Simulation summary

- (110)-oriented tetragonal Mn-Co-Ga compound MnCo3Ga4 surface [P4/mmm], slab thickness = 5.9 Å: HSEsol (remark: doubtful: it includes the strain energy of another functional's geometry) surface energy 1.26 J/m²
- TiCr2 [Fd-3m], Co substituting for Cr, 25% Co: r²SCAN density of states within about 0.4 eV of the Fermi level 1.076 states/eV per atom
- cubic Ni-Ga compound Ni3Ga7 [Im-3m], neutral Ga vacancy (V_Ga) (7-fold site), 40 atoms/cell: HSE12s density of states within about 0.4 eV of the Fermi level 0.240 states/eV per atom
- monoclinic titanium molybdenum silicide (TiMoSi4) [C2/m]: PBEsol theoretical band gap 0.00 eV
- monoclinic Hg3 Se1 Te5 Zn3 [Pm], Li-for-Hg substitution (Li_Hg) (site 2 of 3), on 1 of 6 sublattice sites: PBEsol substitution energy -0.79 eV
- Ti2InN [R3m], neutral In vacancy, 28-atom cell, from the pure elements: SevenNet-l3i5 (machine-learned potential) formation energy 1.37 eV
- orthorhombic Ge1 Si1 W1 [Fmm2], As-for-Si substitution (As_Si) (site 2 of 3), on 1 of 12 sublattice sites: HSE06 substitution energy 1.01 eV
- Pd5Zn4Al [P4/mmm], (110) surface, 8.8 Å film: optB88-vdW work function 4.57 eV